According to r2SCAN+SOC, WRb$_{3}$O$_{3}$F$_{3}$ (space group R3) has a VB spin splitting of 0.00 meV, a CB spin splitting of 0.00 meV and a spin-splitting parameter α of the conduction band of 0.06 eV Å. According to r2SCAN+U, Rb3U4O12 (space group R-3m) has a n(O 2p) per atom summed over filled states of 4.6 and a band center ε_2p − E$_{VBM}$ of occupied O states of -2.61 eV. According to r²SCAN, Ga$_{6}$NbZr (space group P4/mmm) has an atomic volume of 16.4 A^3/atom. At the r²SCAN level, Ba$_{3}$P$_{2}$O (space group Pbam) shows a r2SCAN E$_{g}$ w/o SOC of 0.74 eV. According to r2SCAN+rVV10, AlSr$_{2}$SbTe$_{5}$ (space group Cmc2$_{1}$) has an average electron effective mass of 0.43 m0. At the r²SCAN level, Ir$_{4}$FeLa$_{2}$Ge$_{3}$ (space group P$\bar{4}$m2) shows a d ln M/d ln V of 0.66 and a K of 160 GPa. At the r2SCAN+rVV10 level, Ag$_{2}$LaBaSb$_{2}$ (space group P$\bar{3}$m1) shows an average partial charge on barium by Bader partitioning of 1.31 e, an average partial charge on lanthanum by Bader partitioning of 1.50 e, an average partial charge on silver by Bader partitioning of -0.45 e and an average partial charge on antimony by Bader partitioning of -0.96 e. According to r2SCAN+rVV10, NaSrInBr4 (space group Imma) has an average Bader volume of Na of 9.4 Å^3, an average Bader volume of Sr of 20.6 Å^3, an average Bader volume of In of 32.6 Å^3 and an average Bader volume of Br of 43.5 Å^3. At the r²SCAN level, Nb$_{8}$K$_{3}$O$_{21}$ (space group P6$_{3}$/mcm) shows an average partial charge on potassium by Bader partitioning of 0.89 e, an average partial charge on niobium by Bader partitioning of 2.85 e and an average partial charge on oxygen by Bader partitioning of -1.21 e. According to r²SCAN, Zr8MnGa2 (space group Immm) has a zirconium 4d density of states at the Fermi energy per eV per zirconium atom of 0.73, a manganese 3d density of states at the Fermi energy per eV per manganese atom of 0.65, a gallium 4s density of states at the Fermi energy per eV per gallium atom of 0.022 and a gallium 4p density of states at the Fermi energy per eV per gallium atom of 0.22. At the r²SCAN level, Zn$_{3}$AgPt$_{4}$La$_{2}$ (space group P$\bar{4}$m2) shows a d$_{NN}$(Pt–Zn) of 2.49 Å, a d$_{NN}$(Pt–Ag) of 2.71 Å and a d$_{NN}$(La–Pt) of 3.15 Å. At the r²SCAN level, Ga$_{2}$V$_{3}$HfN$_{2}$ (space group P3m1) shows a g(E$_{F}$) of 0.55 per eV per atom. At the GW (G0W0 from r2SCAN) level, SnAg$_{2}$SeS$_{2}$ (space group Cmc2$_{1}$) shows a Z$_{VBM}$ of 0.73 and a QP renormalization factor Z$_{CBM}$ of 0.76. According to r²SCAN, Ta$_{4}$BC$_{2}$ (space group Cmcm) has an atomic volume of 12.4 A^3/atom. According to r²SCAN, CoFeYGe$_{2}$ (space group I$\bar{4}$m2) has an average Bader volume of Y of 15.2 Å^3, an average Bader volume of Fe of 13.3 Å^3, an average Bader volume of Co of 14.1 Å^3 and an average Bader volume of Ge of 19.7 Å^3. According to r²SCAN, GaRu$_{2}$Sc$_{2}$ (space group P4/mbm) has an average partial charge on scandium by Bader partitioning of 1.53 e, an average partial charge on ruthenium by Bader partitioning of -1.42 e and an average partial charge on gallium by Bader partitioning of -0.22 e.